Simulation summary

CoPt2Ge4(110) surface [C2/m, no. 12], thickness t = 9.5 Å by HSE12 → E_vac − EF 4.63 eV